Simulation summary

α-tin(II) oxide (P4/nmm, no. 129), F dopant on an O site paired with a Ga dopant on a Sn site (F_O–Ga_Sn) | r2SCAN | metastable (2+/+) level relative to the valence band maximum 0.23 eV
BaPtCl₆ (barium hexachloroplatinate(IV)) (C2/c, no. 15), Cl vacancy (V_Cl), crystallographic site 8f, atomic coordinates (0.02, 0.19, 0.95) | HSE06 | (+/0) level relative to the valence band maximum 0.98 eV | (+/0) level's depth below the conduction band minimum 2.12 eV | (0/-) level relative to the valence band maximum 2.60 eV | (0/-) level's depth below the conduction band minimum 0.50 eV